DFT results

Within scalar-relativistic PBE0, a free pair of neutral cadmium and tin atoms (lowest state found, impact parameter b = 0, vs. Ecm) (remark: not checked against measurements) is found to have an internuclear separation at closest approach for E = 1000 eV of 0.720 Å and an internuclear separation at closest approach for E = 3000 eV of 0.521 Å.
Within r2SCAN, wurtzite Al0.75Sc0.25N with Mg on 18.8% of the cation sites and compensating vacancies on 6.25% of the N sites (stress-free, one quasi-random Al27Sc12Mg9N45 cell) (remark: the same calculation in r2SCAN+rVV10 missed its lab check) is found to have a basal-plane high-frequency permittivity ε∞,11, 3 ∥ c of 4.93 and an ion-clamped dielectric constant parallel to c of 5.36.
Within r²SCAN with HSE06 band edges, an Al interstitial in silicon carbodiimide nitride (Aea2, no. 41) (remark: a lower state may be missing; a further charge may be stable) is found to have a most positive stable charge state of 3 e.
the reaction SiH2OC(CH3)(CHC(CH3)(O))* → SiHOC(CH3)(CHC(CH3)(O))* + H* on Mo(111) was studied in rev-vdW-DF2 (remark: not checked against measurements), where its ΔE of reaction with adsorbates at infinite separation equals -0.21 eV.
the reaction SiCl4* → SiCl3* + Cl* on Si-terminated tetragonal MoSi2(112) precovered with 3.2 CH per nm² (1.24 nm² surface supercell) was studied in RPBE//rev-vdW-DF2 (remark: not checked against measurements), where its ΔE of reaction with adsorbates at infinite separation equals -1.68 eV.
The O vacancy in hexagonal lanthanum sesquioxide (charge -2, spin 1, on the O site with 4 La at a mean 2.39 Å, about C3v symmetry, nucleus: La with 6 O at 2.37 to 2.85 Å, 3.75 Å from the atom with the most spin, mean of 3 alike) was studied in HSE06 (remark: hardly checked against measurements for such a metal; the orbital term is left out, and may be large; the isotropic part lacks core polarization), where its isotropic part of the ¹³⁹La hyperfine tensor equals 27.1 MHz and its axial component T of the ¹³⁹La A-tensor (A∥ = a_iso + 2T) equals -6.94 MHz.
The reaction O-H* + Hf(OiPr)4 → O-Hf(OiPr)3* + iPrOH (Hf(OiPr)4 = tetraisopropoxohafnium) at a full inhibitor layer of acetic acid (bound by AcOH + OH* → C2H3O2* + H2O; 3.4 per nm²) on amorphous SiO2 with 4.1 OH per nm² (1.45 nm² cell) was studied in optB88-vdW//r²SCAN+rVV10 (remark: not checked against measurements; from a constrained structure, not a true saddle; one patch of a glass that a learned potential made; the slab has a lower form; the true top may be higher), where its energy of the transition state with respect to the separated reactants equals -1.00 eV, its ΔE‡ (from the adsorbed state) equals 0.94 eV and its increase in TS energy caused by the inhibitor, relative to the uninhibited surface, each at its best site equals 0.60 eV.
Within ωB97M-V/SMD//B3LYP-D4, the third intermediate in the aqueous cleavage of the Si-N bond of Si(NHSiH3)2(NH2)-NH2 (a cluster model of silicon nitride) by acid hydrolysis with H3O⁺ (3 further explicit waters, etchant at 1 mol/L, associative path; at this point: adduct) is found to have a Si–N(leaving group) Wiberg bond index of 0.44, an IAO charge on the central Si atom of 1.74 e, an intrinsic atomic orbital (IAO) charge of the departing nitrogen of -0.76 e and a new-bond Si–O Wiberg index of 0.73.
the hydrogenation of iPr-amd by N2H4 to HiPr-amd and NH2NH on copper (111) (all species adsorbed) (HiPr-amd: N,N'-diisopropylacetamidine, iPr-amd: N,N'-diisopropylacetamidinate) was studied in optB88-vdW//rev-vdW-DF2 (remark: the same calculation in rev-vdW-DF2 missed its lab check), where its E_act vs. separately adsorbed reactants equals 0.58 eV.
the aqueous cleavage of the Si-O bond of Si(OSiH3)2Cl-OSiH3 (a cluster model of SiO2) by water (3 further explicit waters, in pure water, associative path) was studied in LC-ωPBE-D3(BJ)/SMD//B3LYP-D4 (remark: this method missed its lab check), where its ΔG of the reactant complex vs. separated reactants (25 °C) equals 26.6 kJ mol⁻¹, its ΔG‡(TS1) vs. separated reactants (Si–O formation, 25 °C) equals 50.8 kJ mol⁻¹, its ΔG(INT1, adduct) at 25 °C relative to separated reactants equals 41.6 kJ mol⁻¹, its Gibbs energy ΔG of transition state 2 (transfer of hydrogen) relative to the infinitely separated reactants at 25 °C equals 64.5 kJ mol⁻¹, its free energy of intermediate 2 (an adduct) with respect to the isolated reactants at 25 °C equals 59.1 kJ mol⁻¹ and its relative free energy ΔG of the adduct INT3 at 25 °C with the separated reactants as reference equals 51.6 kJ mol⁻¹.
Within transition-state theory on rev-vdW-DF2//r²SCAN+rVV10, the etch step (*N)2(*NH)SiF + HF(g) → (*N)2SiF2···*NH2 (HF adding across the Si-N back bond (to *NH); biaxially strained by +2%) on β-Si3N4(0001) with 6.0 NH2 and 6.0 NH per nm² (1.56 nm² cell) (remark: r2SCAN+rVV10 missed its lab check on barriers) is found to have a common logarithm of the rate in s⁻¹ per empty site for crossing the barrier from the gas at 1 Torr and 25 °C of -7.8, a common logarithm of the rate in s⁻¹ per empty site for crossing the barrier from the gas at 1 Torr and 250 °C of -3.5, a common logarithm of the rate in s⁻¹ per empty site for crossing the barrier from the gas at 1 Torr and 600 °C of -1.2, a log₁₀ of the surface reaction rate constant k (s⁻¹) from the adsorbed state at 25 °C of -5.6, a log₁₀ of the surface reaction rate constant k (s⁻¹) from the adsorbed state at 250 °C of 1.7 and a log₁₀ of the surface reaction rate constant k (s⁻¹) from the adsorbed state at 600 °C of 5.5.
Within LAK on r²SCAN geometries, an O atom (neighbours Zn at 1.97 Å (which has 4 O), In at 2.05 Å (5 O), In at 2.11 Å (6 O); 2.39 Å from the defect) at interstitial H (charge 0; as H on metal; nearest metals Zn at 1.8 Å, Zn at 1.8 Å, In at 2.9 Å, In at 3.0 Å and Zn at 3.2 Å) in In-Zn-O in the amorphous phase (In:Zn at. ratio 1:1) (remark: a learned potential made the glass; the structure isn't a minimum in HSE06; this form is never the stable one in HSE06) is found to have a l = 0 component of the spin population in the atom's PAW augmentation sphere of 0.004 electrons and a p-orbital spin population in the atom's PAW sphere of 0.129 electrons.